We ran TASK on r2SCAN+rVV10 geometries on a tetragonal P4mm PbTiO<sub>3</sub>(001) ferroelectric capacitor with Pt(001) electrodes under short-circuit boundary conditions (17 cation planes thick, ending in PbO, fcc Pt strained to fit the film, single domain, with Ba in place of all the outermost cations at its top interface, polarized toward the top interface) (remark: the same calculation in HSE06 missed its lab check; carriers spilled into the film in r2SCAN+rVV10, so barriers and fields reflect a pinned band edge, not the interface) and found that its electron Schottky barrier height with polarization pointing away from the interface is 1.43 eV, its Φ<sub>n</sub> (P pointing toward the interface) is 0.00 eV, its hole Schottky barrier height with polarization pointing away from the interface is 1.07 eV and its φ<sub>Bp</sub> at the interface where P points from the film into the electrode is 2.50 eV. We ran PBEsol on r2SCAN+rVV10 geometries on a shorted capacitor of tetragonal (P4mm) BaTiO3 (001) between RuO2-ended SrRuO3(001) electrodes (17 cation planes thick, ending in BaO, cubic perovskite SrRuO3 strained to fit the film, abrupt single-domain model, with Pb in place of all the outermost cations at its top interface, polarized away from the top interface) (remark: the same calculation in HSE06 missed its lab check; a band edge is near the Fermi level in r2SCAN+rVV10, so carriers may spill into the film) and found that its electron Schottky barrier height with polarization pointing away from the interface is 0.65 eV, its Φ<sub>n</sub> (P pointing toward the interface) is 0.04 eV, its hole Schottky barrier height with polarization pointing away from the interface is 1.15 eV and its φ<sub>Bp</sub> at the interface where P points from the film into the electrode is 1.77 eV. We ran LDA on r2SCAN+rVV10 geometries on a shorted capacitor of polar (Pca21) Hf0.5Zr0.5O2 (111) between Ru(0001) electrodes (6 cation planes thick, ordered alloy, hcp Ru strained to fit the film, abrupt single-domain model, polarization counted from cubic fluorite, with Al in place of all the outermost cations and 1/2 O removed for each outermost cation at its top interface, polarized away from the top interface) (remark: the same calculation in HSE06 missed its lab check) and found that its electron Schottky barrier height with polarization pointing away from the interface is 1.60 eV, its Φ<sub>n</sub> (P pointing toward the interface) is 1.64 eV, its hole Schottky barrier height with polarization pointing away from the interface is 2.34 eV and its φ<sub>Bp</sub> at the interface where P points from the film into the electrode is 2.30 eV. When the Al(001)/w-Al<sub>0.67</sub>Sc<sub>0.33</sub>N(0001)/Al(001) capacitor in short circuit (8 cation layers thick, ordered alloy with minority cations in zigzag chains, fcc Al strained to match the film, abrupt interfaces, single domain) is calculated with PBEsol on r2SCAN+rVV10 geometries (remark: the same calculation in HSE06 missed its lab check; an electrode reconstructed), the electron Schottky barrier height with polarization pointing away from the interface is 0.38 eV, the Φ<sub>n</sub> (P pointing toward the interface) is 0.93 eV, the hole Schottky barrier height with polarization pointing away from the interface is 2.50 eV and the φ<sub>Bp</sub> at the interface where P points from the film into the electrode is 1.95 eV. We ran LDA on r2SCAN+rVV10 geometries on the Pt(111)/w-Al<sub>0.67</sub>Sc<sub>0.33</sub>N(0001)/Pt(111) capacitor in short circuit (8 cation planes thick, ordered alloy with zigzag chains of the rarer cation, at -1% biaxial strain, fcc Pt strained to fit the film, abrupt single-domain model) (remark: the same calculation in HSE06 missed its lab check) and found that its electron Schottky barrier height with polarization pointing away from the interface is 1.63 eV, its Φ<sub>n</sub> (P pointing toward the interface) is 1.96 eV, its hole Schottky barrier height with polarization pointing away from the interface is 1.28 eV and its φ<sub>Bp</sub> at the interface where P points from the film into the electrode is 0.96 eV. We ran LDA on r2SCAN+rVV10 geometries on the short-circuited W(110)/Pca2_1-Hf<sub>0.5</sub>Zr<sub>0.5</sub>O<sub>2</sub>(001)/W(110) heterostructure (t = 8 cation layers, ordered alloy, bcc W strained to film, monodomain, abrupt interfaces, P = 0 for cubic fluorite, +1/2 N per outermost cation at top interface, P up (toward top)) (remark: the same calculation in HSE06 missed its lab check) and found that its electron Schottky barrier height with polarization pointing away from the interface is 1.31 eV, its Φ<sub>n</sub> (P pointing toward the interface) is 1.53 eV, its hole Schottky barrier height with polarization pointing away from the interface is 2.69 eV and its φ<sub>Bp</sub> at the interface where P points from the film into the electrode is 2.47 eV.